First-principles data

crystal	system	theory	remark	result
O-substituted 2H-WSe₂ (P63/mmc, 1% of Se replaced, N_O = 3.2×10²⁰ cm⁻³)	layered bulk crystal, periodic neutral dopants, pristine r2SCAN+rVV10 cell, no SOC	r2SCAN on r2SCAN+rVV10 geometries	not checked against measurements	E_C at 0.25 of K→H minus E_CBM (undoped host) 0.256 eV; Δ energy of the conduction valley 0.25 of the way from K to H above the CBM, doped vs. undoped -0.022 eV; K valley depth below the valence band maximum (undoped host) 0.224 eV; doping-induced change in the energy separation between the valence band maximum and the valence valley at K 0.033 eV
Ru-substituted 2H-WS₂ (P63/mmc, 4.17% of W replaced, N_Ru = 7.7×10²⁰ cm⁻³)	3D bulk layered phase, charge-neutral ordered dopants, undoped r2SCAN+rVV10 cell, mm2 dopant site, no spin-orbit	LAK on r2SCAN+rVV10 geometries	not checked against measurements; another form is close in energy, and other methods may prefer it	E_C at 0.25 of K→H minus E_CBM (undoped host) 0.164 eV; Δ energy of the conduction valley 0.25 of the way from K to H above the CBM, doped vs. undoped -0.048 eV
Os-substituted 2H-MoSe₂ (P63/mmc, 4.17% of Mo replaced, N_Os = 6.7×10²⁰ cm⁻³)	3D bulk layered phase, charge-neutral ordered dopants, undoped r2SCAN+rVV10 cell, mm2 dopant site, no spin-orbit	HSE06 on r2SCAN+rVV10 geometries	not checked against measurements; another form is close in energy, and other methods may prefer it	E_C at 0.25 of K→H minus E_CBM (undoped host) 0.170 eV; Δ energy of the conduction valley 0.25 of the way from K to H above the CBM, doped vs. undoped 0.036 eV; K valley depth below the valence band maximum (undoped host) 0.272 eV; doping-induced change in the energy separation between the valence band maximum and the valence valley at K -0.021 eV
2H polytype of WS₂ (P63/mmc) with fluorine replacing 6.25% of the sulfur (2.3×10²¹ dopant atoms per cm³)	bulk layered crystal, periodic neutral dopants, undoped r2SCAN+rVV10 lattice, site symmetry m, no SOC	TASK on r2SCAN+rVV10 geometries	not checked against measurements; another form is close in energy, and other methods may prefer it	E_C at 0.25 of K→H minus E_CBM (undoped host) 0.023 eV
2H polytype of WS₂ (P63/mmc) with tellurium replacing 6.25% of the sulfur (2.3×10²¹ dopant atoms per cm³)	layered bulk crystal, periodic neutral dopants, pristine r2SCAN+rVV10 cell, no SOC	LAK on r2SCAN+rVV10 geometries	not checked against measurements	E_C at 0.25 of K→H minus E_CBM (undoped host) 0.162 eV; Δ energy of the conduction valley 0.25 of the way from K to H above the CBM, doped vs. undoped 0.161 eV
2H-WSe2 (P63/mmc) with Ti on 4.17% of the W sites (6.7×10²⁰ cm⁻³)	bulk layered crystal, periodic array of neutral dopants, at the undoped r2SCAN+rVV10 lattice, no spin-orbit coupling	LAK on r2SCAN+rVV10 geometries	not checked against measurements; its carriers are neither clearly free nor bound	E_C at 0.25 of K→H minus E_CBM (undoped host) 0.262 eV; Δ energy of the conduction valley 0.25 of the way from K to H above the CBM, doped vs. undoped 0.003 eV; K valley depth below the valence band maximum (undoped host) 0.222 eV